| crystal | symmetry | case | method | remark | result |
|---|---|---|---|---|---|
| AlPd₃AuNi | P6̄m2 | - | DFT (PBEsol) | - | ΔEf -0.27 eV atom⁻¹ |
| HfTi3C2N2 | Pmmm | - | MACE-MPA-0 (machine-learned potential) | - | K0 280 GPa |
| Sn₃HfS₆Se₂ | P3m1 | -1.5% biaxial strain in the (10-10) plane | HSE03 | - | theoretical minimum direct band gap 1.438 eV |
| TiBi₂SrO₆ | R3 | at 12 GPa | DFT (PBEsol) | - | theoretical minimum direct band gap 2.746 eV |
| PtFe₂Cr₃ | P3m1 | - | DFT (PBEsol) | without LO-TO splitting | top zone-centre optical mode 336 cm-1 |
| C₁₂H₁₆Cl₄N₂O₆Pt | P1̄ | - | r2SCAN+D3(BJ) | - | effective mass of electrons 2.31 m0 |
| Cd₅S₃Te₂ | Imm2 | - | HSE06 hybrid DFT | - | theoretical minimum direct band gap 1.124 eV |
| Ti₃Ta₂Si₄ | P2₁/c | - | HSE06 hybrid DFT | - | theoretical band gap Eg 0.00 eV |
| Bi2LaGaO6 | R3 | - | MACE-MPA-0+D3(BJ) (machine-learned potential) | - | ΔEf -2.09 eV atom⁻¹ |
| Sn₃Si₂ | R3̄m | at 1 GPa | r2SCAN meta-GGA | - | volumetric strain -1.674 % |
| Ga₄Zn₂YCa | Amm2 | - | MS0 | doubtful: it includes the strain energy of another functional's geometry | ΔEf -0.46 eV atom⁻¹ |
| Ni₂SiO₄ | Fd3̄m | -0.5% uniaxial strain along [111] | HSE06 hybrid DFT | - | net magnetic moment μ 0.57 μ_B/atom |